DFT results

| compound | symmetry | theory | result |
|---|---|---|---|
| Lu2Mg2Ir | I4/mmm | r2SCAN+rVV10 | maximum directional plasma frequency ωp,max 4.59 eV; largest minus smallest principal plasma frequency 0.76 eV |
| La2 Sn1 Zn5 | Cmcm | r2SCAN+rVV10 | maximum directional plasma frequency ωp,max 3.43 eV; largest minus smallest principal plasma frequency 1.41 eV |
| Ca1 In5 N2 | P-3m1 | r2SCAN+rVV10 | maximum directional plasma frequency ωp,max 5.35 eV; largest minus smallest principal plasma frequency 4.14 eV |
| Au2 Cd1 La2 | P4/mbm | r2SCAN+rVV10 | maximum directional plasma frequency ωp,max 4.06 eV; largest minus smallest principal plasma frequency 0.27 eV |
| Nd1 Sb2 | Cmce | r2SCAN+rVV10 | maximum directional plasma frequency ωp,max 5.02 eV; largest minus smallest principal plasma frequency 3.99 eV |
| VMo2NiB3 | Cmcm | r2SCAN+rVV10 | maximum directional plasma frequency ωp,max 2.58 eV; plasma frequency anisotropy ωp,max/ωp,min 1.33 |
| Sr2PtGaGe2 | Imm2 | r2SCAN+rVV10 | maximum directional plasma frequency ωp,max 4.30 eV; largest minus smallest principal plasma frequency 1.38 eV |
| Hf1 Pb5 Ta1 Te1 | P4/nmm | r2SCAN+rVV10 | maximum directional plasma frequency ωp,max 5.28 eV; largest minus smallest principal plasma frequency 4.01 eV |